First-principles data

With r2SCAN, we obtain for WC in P6̄m2 (WC-type structure, in shear on (10-11) along [-12-10], other stresses relaxed) a strain energy (at 1.4% shear strain) of 1.7 meV/atom, a strain energy (at 3.5% shear strain) of 10.9 meV/atom, a strain energy (at 7% shear strain) of 43.1 meV/atom, a strain energy (at 10.5% shear strain) of 94.7 meV/atom, a strain energy (at 14% shear strain) of 163.3 meV/atom and a strain energy (at 17.5% shear strain) of 243.5 meV/atom.
Calculations on a Ga atom (bonded to 4 O; 3.96 Å from the defect) at an O vacancy (charge +2; the missing O was bonded to 3 Ga; nearest metals Ga at 2.2 Å, Ga at 2.5 Å, Ga at 2.5 Å, Ga at 3.0 Å and Ga at 3.6 Å) in am-Ga₂O₃ with r2SCAN (remark: such values missed their lab check; a learned potential made the glass; the sign means little, as η is near 1) yield a quadrupole coupling C_Q of ⁷¹Ga of 18.7 MHz and a field-gradient asymmetry η of 0.96.
With PBEsol, we obtain for H diffusion along the coincidence interface of Mo(110) with TiN(001) (matched at 12:10 surface cells, rotated by 26.2°, TiN strained by -1.9% and -4.1%) (remark: the same calculation in r2SCAN missed its lab check; an idealized interface) a segregation energy from its most stable site in bulk Mo (negative if bound) of -1.02 eV.
Calculations on Ti-site Ir (IrTi) in rutile (TiO₂) (charge +1, spin 1, about D2h symmetry, nucleus: Ir with 6 O at 1.91 to 1.97 Å, part of the defect and with the most spin) with PBEsol on HSE06 geometries (remark: transition-metal guests' couplings missed their lab check; the orbital term is left out, and may be large; the isotropic part lacks core polarization) yield an axial ¹⁹³Ir hyperfine coupling b (A∥ = a + 2b) of 8.90 MHz.